Calculated properties

According to r²SCAN+U, interstitial Al in CaFeO2 (P-421m) has a net spin moment change of the simulation cell after inserting one aluminum atom of 1 μB. According to r2SCAN, interstitial Al in YMg4Pd (Pmma) has a net spin moment change of the simulation cell after inserting one aluminum atom of 0.00 μB. At the r2SCAN level, aluminum in an interstitial position in Ta4GaC3 (#194) shows a net spin moment change of the simulation cell after inserting one aluminum atom of 0.00 μB. At the r2SCAN level, aluminum in an interstitial position in Fe5Ga (#65) shows a net spin moment change of the simulation cell after inserting one aluminum atom of -0.71 μB. According to r2SCAN, interstitial Al in γ-Ca2SiO4 (Pnma) has a net spin moment change of the simulation cell after inserting one aluminum atom of 0.00 μB. At the r2SCAN level, aluminum in an interstitial position in La2Ir2Si (#15) shows a net spin moment change of the simulation cell after inserting one aluminum atom of 0.00 μB. At the r2SCAN level, aluminum in an interstitial position in Fe7Co (#229) shows a net spin moment change of the simulation cell after inserting one aluminum atom of 0.13 μB. At the r2SCAN level, interstitial Al in Y4ZnSi3 (Pmm2) shows a net spin moment change of the simulation cell after inserting one aluminum atom of -0.29 μB.